According to rev-vdW-DF2, the band of the bend of OH bonded to La and Si (mixed with the bend of OH bonded to Si; Si-O stretch of OH bonded to Si; one mode per cell) at the reacting site before the step La-O-H* + HfCl4 → La-O-HfCl3* + HCl (earlier: LaCp3 binds at O-H and loses Cp as CpH, then H2O replaces the grafted group's Cp with OH, releasing CpH (twice)) on hydroxylated (101) face of α-cristobalite SiO$_2$ with 4.9 OH nm⁻² present as single silanols (1.6 nm² cell) (remark: not checked against measurements; other bonds also changed, which the equation doesn't show) has an IR intensity per cell with the field normal to the surface of 15 km/mol. At the DD-r2SCAN level, F on O's site next to interstitial H in HfZrO4 (space group Pc) (on the O site with 1 Hf + 2 Zr neighbours at a mean 2.11 Å, net spin 0 μB at charge 0 and 1 μB at charge -1) (remark: one charge is never the lowest (negative U); from an extrapolated curve; such values missed their lab check) shows a Franck–Condon relaxation energy in charge state -1 after a vertical transition from charge state 0 of 0.90 eV and a Huang–Rhys factor on the q = -1 potential energy surface, starting from the q = 0 structure of 26. At the r2SCAN+rVV10 level, the reaction Ga(C2H5)3(g) → Ga(C2H5)2* + C2H5* (dissociative adsorption; Ga(C2H5)2 goes to the N atom and C2H5 to the In atom) at two bonded surface atoms (bare In and bare N) on bare InN(10-10) surface (1.61 nm² cell) shows a d(Ga–N) at the TS (bond formed) of 2.02 Å, a d(C–In) at the TS (bond formed) of 2.73 Å, a TS bond length of the Ga–C bond that is cleaved of 2.08 Å and a lower bound on the imaginary frequency of the transition state of 73 cm^-1. At the transition-state theory with Eckart tunneling on ωB97M-V//ωB97X-D3(BJ) level, the oxo-transfer reaction MoBr$_4$ + N$_2$O → MoOBr$_4$ + N$_2$ in the gas phase (remark: this method missed its lab check on rates; spin-contaminated; needs a change of spin, so may be far slower; a path in another spin may be far faster; a far lower saddle may exist) shows a singlet-channel log₁₀[k$_∞$(100 °C)/(cm³ molecule⁻¹ s⁻¹)] of -34.3, a singlet-channel log₁₀[k$_∞$(200 °C)/(cm³ molecule⁻¹ s⁻¹)] of -29.9, a singlet-channel log₁₀[k$_∞$(300 °C)/(cm³ molecule⁻¹ s⁻¹)] of -26.9 and a singlet-channel log₁₀[k$_∞$(400 °C)/(cm³ molecule⁻¹ s⁻¹)] of -24.8. At the r2SCAN-D4/SMD//B3LYP-D4 level, the aqueous cleavage of the Si-O bond of Si(CH2CH2CF3)(OH)2-OSiH3 (a cluster model of a low-k film or a silane's monolayer) by water (3 further explicit waters, in pure water, an alternative to the lowest path found, associative path) (remark: this method missed its lab check) shows an effective activation Gibbs energy at 25 °C (maximum rise above the lowest preceding minimum, reactants included) of 89.8 kJ mol⁻¹. At the r2SCAN+rVV10 level, the reaction Ta-N + H2 → Ta-H + H-N of one molecule with one Ta-N bond in Ta$_3$N$_5$ (amorphous) (at one 2.2 Å bond picked for a low transition state and for a low product, with the attacked Ta bonded to 6 N, and the leaving N to 3 Ta at angles of 94° and 172° to the bond) (remark: a learned potential made the glass; the attacked bond doesn't fully break) shows a ZPE correction to the barrier measured from the separated reactants (free gas and empty glass) of 0.12 eV. According to DD-PBE0 on HSE06 geometries, an Al atom occupying a Si lattice site complexed with a F atom occupying an O lattice site in zirconium orthosilicate (space group #141) (charge -1, spin 1/2, about Cs symmetry) has a sum of Al atomic spin populations of 0.00 electrons, a sum of F atomic spin populations of 0.04 electrons, a sum of O atomic spin populations of 0.18 electrons, a sum of Si atomic spin populations of 0.02 electrons and a sum of Zr atomic spin populations of 0.76 electrons. According to LAK with a full core hole on r2SCAN geometries, an O atom (of a hydroxyl; neighbours In at 2.12 Å (which has 6 O), In at 2.17 Å (6 O), In at 2.34 Å (6 O); H at 0.998 Å; 1.0 Å from the defect) at interstitial H (charge +1; as a hydroxyl; nearest metals In at 2.4 Å, In at 2.4 Å, In at 2.7 Å, Ga at 2.7 Å and Ga at 2.9 Å) in indium gallium oxide (amorphous, 2 In per 1 Ga) (1 eV broadening, energy scale calibrated to ZnO's measured peak) (remark: such values missed their lab check; a learned potential made the glass) has an O K-edge XANES onset energy at σ = 0.25 Mb of 533.38 eV, a centroid energy of the O K-edge absorption spectrum between 528 and 548 eV of 539.53 eV, a location of the 1st of 4 maxima in the O K-edge absorption cross-section of 534.9 eV, an O K-edge photoabsorption peak location (no. 2 of 4) of 537.0 eV, an energy position of peak 3 of 4 in the O K-edge absorption spectrum of 538.9 eV and a photon energy of the 4th of 4 absorption maxima at the oxygen K edge of 545.7 eV. According to rev-vdW-DF2, solid Y(hmds)(C10H9)2 (C10H9 has SMILES Cc1cc2cccc[c-]2c1) (molecular crystal, space group P21/c, 4 formula units per primitive cell, hypothetical packing copied from the Gd analogue) (remark: this method missed its lab check on differences between like compounds; this functional's sublimation energies depend on the pseudopotentials) has an E$_{sub}$ (no ZPE or thermal corrections) of 148.7 kJ mol⁻¹, a ΔH$_{sub}$(298 K) estimated as ΔE$_{static}$ − 2RT of 143.7 kJ mol⁻¹, a cohesive energy of the crystal relative to unrelaxed molecules of 153.7 kJ mol⁻¹ and a single-molecule energy change on optimisation in vacuo from the solid-state geometry of -5.0 kJ mol⁻¹. At the DFT (LDA) level, tetragonal (P42/nmc) ZrO2 with La on 6.25% of the cation sites and compensating vacancies on 1.56% of the O sites (clamped to the polar phase's (111) plane at -1% biaxial strain, in its own lowest orientation, one quasi-random Zr30La2O63 cell) (remark: the same calculation in r2SCAN+rVV10 missed its lab check) shows a ΔE vs. polar Pca21 film of -23.4 meV per formula unit. At the PBEsol ΔSCF on r2SCAN geometries level, a Be atom occupying a Ga lattice site complexed with an In atom occupying a Ga lattice site in β-gallium(III) oxide (charge -1, on the Ga site with 4 O at 1.84 to 1.87 Å and the Ga site with 6 O at 1.94 to 2.07 Å, atom: O with 1 Be at 1.65 Å, 1 Ga at 1.91 Å and 1 In at 2.08 Å, 1.7 Å from the defect) (remark: such values missed their lab check) shows an O 1s core-level shift relative to the same site in the perfect crystal of -1.10 eV and an O 1s core-level binding energy shift relative to the average over O sites in the perfect crystal of -1.32 eV. According to DFT (r2SCAN), a Ge dangling bond (backed by two Ge and one Si) near the interface of SiO2 on relaxed Si0.25Ge0.75(001) (0.5 Å into the Si0.25Ge0.75 from interface 2, total charge 0, reaction: Ge• + HF → Ge-F + H) (remark: one path at one site in one model; a route with other bond changes is lower; not checked against measurements) has a forward reaction barrier of 1.85 eV and an E$_{TS}$ − E$_{FS}$ of 0.43 eV. According to DFT (r2SCAN), a Ga atom (neighbours O at 1.85, 1.93, 2.02 and 2.14 Å; H at 1.60 Å; nearest metal Zn at 2.77 Å; 1.6 Å from the defect) at an O vacancy with one H 3.7 Å away (charge -1; as H on metal; the missing O was bonded to 1 Ga and 3 Zn; the metals nearest to the vacant site are Ga at 1.3 Å, Ga at 1.7 Å, Zn at 2.3 Å, Zn at 3.3 Å and Zn at 3.4 Å) in amorphous In-Ga-Zn oxide (In:Ga:Zn = 1:3:6) (remark: such values missed their lab check; a learned potential made the glass; metals trap two of the electrons, and in HSE06 such forms are almost never as stable as charge +1; the sign means little, as η is near 1) has a ⁷¹Ga NMR quadrupolar coupling parameter C_Q of -22.6 MHz and an EFG asymmetry parameter η of 1. At the DFT (r2SCAN) level, an O atom (of a hydroxyl; neighbours Zn at 2.07 Å (which has 4 O), Zn at 2.07 Å (4 O), In at 2.45 Å (4 O); H at 0.971 Å; 0.97 Å from the defect) at interstitial H (charge -1; as a hydroxyl; nearest metals Zn at 2.4 Å, Zn at 2.4 Å, Ga at 2.8 Å, In at 2.9 Å and Ga at 3.0 Å) in amorphous InGaZnO_x (In/Ga/Zn molar ratio 2/1/1) (remark: such values missed their lab check; a learned potential made the glass; it may ionize in a larger cell; metals trap two of the electrons, and in HSE06 such forms are almost never as stable as charge +1) shows an oxygen-17 quadrupolar coupling C_Q of -5.97 MHz and an EFG asymmetry parameter η of 0.85. According to DFT (r2SCAN), an O atom (neighbours Zn at 1.89 Å (which has 3 O), Zn at 1.98 Å (4 O), Zn at 2.13 Å (4 O), Zn at 2.15 Å (4 O); 1.61 Å from the defect) at an O vacancy (charge +2; the missing O was bonded to 4 Zn; nearest metals Zn at 1.9 Å, Zn at 1.9 Å, Zn at 2.1 Å, Zn at 2.3 Å and Zn at 3.4 Å) in indium zinc oxide (amorphous, 1 In per 5 Zn) (remark: not checked against measurements; a learned potential made the glass; includes a lasting rearrangement of the glass; without the cell's charged background, about 0.2 eV higher per unit of positive charge; with the core hole its sign may differ) has an O 1s binding energy shift in the initial-state approximation, relative to the O mean in the pristine film of 0.80 eV and a defect-induced initial-state shift in the O 1s binding energy of the same atom of 0.67 eV. At the optB88-vdW//rev-vdW-DF2 level, the elementary step SiH$_4$* → SiH$_3$* + H* on the Si termination of tetragonal WSi$_2$(112) at 14.5 nm⁻² O precoverage (1.24 nm² cell) (remark: the same calculation in rev-vdW-DF2 missed its lab check on clean surfaces' barriers; the layer has a lower arrangement that the search missed; the barrier may be too high, as the path starts above the reactants' lowest state; the surface itself rearranges; the layer rearranges into a higher form than its reference, and a lower one may exist; may include a further rebuilding of the surface; it binds differently on the clean surface) shows a TS energy shift, covered minus clean surface, gas-referenced of 1.67 eV.